At the DFT-r2SCAN level, the (10-10) surface of Hf5Al3N (P63/mcm) shows a surface energy σ of 1.91 J/m^2.

At the r2SCAN+rVV10 level, a (001) slab of tetragonal Nb₃Sr₄O₁₀ (I4/mmm) shows a surface energy σ of 0.96 J/m^2.

According to r2SCAN+rVV10, the (001) surface of Hg8Zn3TiTe12 (P1) has a surface energy σ of 0.33 J/m^2.

According to DFT-r2SCAN, a (110) slab of cubic PdGe₃₂Si₃₁ (P4̄3m) has a surface energy σ of 1.35 J/m^2.

According to DFT-r2SCAN, the (110) surface of PbBi3O7 (C2221) (remark: perhaps lowered by a distortion) has a surface energy σ of 0.39 J/m^2.

According to DFT-r2SCAN, a (331) slab of cubic ZnCd₃S₄ (P4̄3m) has a surface energy σ of 0.62 J/m^2.

According to r2SCAN+rVV10, a (101) slab of tetragonal Ta₂BaLi₂O₇ (I4/mmm) has a surface energy σ of 1.24 J/m^2.

According to r2SCAN+rVV10, a (314̄0) slab of hexagonal Mo₃KTe₃ (P6₃/m) has a surface energy σ of 0.33 J/m^2.